r²SCAN gives the (11-20) Cu1 Fe1 Sb1 surface (space group R3m) (8.1 Å thick film) a density of states N(E) averaged over approximately EF ± 0.2 eV of 0.527 states/eV per atom, a DOS spin polarization near EF of -17.07 % and a maximum spin magnetic moment on a single atom of 3.167 Bohr magnetons.
HSE06+D3(BJ) gives a sheet of ScTaO4 (space group P2/m) (2 layers) a theoretical E_gap of 5.12 eV.
HISS gives Ag2 Ba1 Se2 Si1 Te2 (space group Fmm2) a theoretical E_gap of 1.67 eV.
HSE12 predicts that the (11-20) calcium ruthenium trioxide surface (space group R-3c) (8.2 Å thick film) has a total magnetic moment per atom of 0.40 μ_B/atom.
HSE06 gives a neutral iodine vacancy (3-fold site) in vacancy-ordered double perovskite rubidium hexaiodotellurate (space group P4/mnc) (cell size N_atoms = 36) a mean outward displacement of first-shell atoms from the defect site of -0.245 Å and a greatest distance moved by any host atom of 0.453 Å.
r²SCAN predicts that Co1 Fe4 Mn1 (space group P3m1) has a lattice parameter a of 2.438 Å and a lattice parameter c of 11.61 Å.
optB88-vdW gives Na substituting for Ca in SrCaGe (space group F-43m) (1 in 8) (remark: doubtful: the moment doesn't fit the electron count, so bands are partly filled on this k-mesh) a net spin magnetic moment per cell of 0.854 Bohr magnetons and a maximum spin magnetic moment on a single atom of 0.116 Bohr magnetons.
PET-OMat-S (machine-learned potential) predicts that Al1 Fe3 V2 (space group P4/mmm) has a C44 of 98.54 GPa, a Poisson's ratio (Voigt–Reuss–Hill average) of 0.287, a longitudinal sound speed in the polycrystalline material of 6.653 km/s, a polycrystalline transverse sound velocity of 3.635 km/s and a θD from elastic constants of 530.5 K.
HSE06 predicts that the (1 0 0) Cr1 O4 Sn1 surface (space group I-4m2) (7.6 Å thick film) has a total magnetic moment per atom of 0.33 μ_B/atom.
LDA (VWN) predicts that the (1 1 0) Fe1 Nb1 Ru2 surface (space group P4/mmm) (4.4 Å thick film) has a density of states N(E) averaged over approximately EF ± 0.2 eV of 1.306 states/eV per atom, a DOS spin polarization near EF of 0.23 % and a maximum spin magnetic moment on a single atom of 2.751 Bohr magnetons.
SCAN+rVV10 predicts that tantalum on the titanium site (site 5 of 5) in Si8 Ti7 V1 (space group Pmmm) (1 in every 14 substituted) has a density of states N(E) averaged over approximately EF ± 0.4 eV of 0.585 states/eV per atom.
r²SCAN predicts that the (010) surface of Mn3Fe2Co (space group Cmm2) (3.9 Å film) has an E_surf of 1.87 J m⁻².
MACE-MPA-0 (machine-learned potential) gives In1 Ni3 Pd3 Sn1 (space group Pm) a Hill shear modulus of 45.20 GPa, a VRH Young's modulus of 122.1 GPa, a Γ-point frequency of the computational cell's topmost phonon branch of 210.9 1/cm, a formation energy referenced to the P-6m2 phases of Ni6InSn and Pd6InSn of 33.58 meV atom⁻¹, a Poisson's ratio (Voigt–Reuss–Hill average) of 0.351 and a longitudinal sound speed in the polycrystalline material of 4.394 km/s.
HSE06 predicts that a neutral aluminum vacancy (site 2 of 6) in Al6 In1 N8 Y1 (space group Pm) (cell size N_atoms = 32) (remark: doubtful) has a theoretical largest energy gap near the Fermi level of 1.540 eV.
HSE06 predicts that phosphorus on the germanium site (site 1 of 2) in C1 Ge3 Si4 (space group P-4m2) (1 in every 12 substituted) has a density of states N(E) averaged over approximately EF ± 0.4 eV of 0.121 states/eV per atom.
r²SCAN predicts that neutral antisite tellurium on the zirconium sublattice in N2 Te1 Zr2 (space group P-3m1) (30-atom cell, μi = μi(pure element)) has an E_form of 6.91 eV.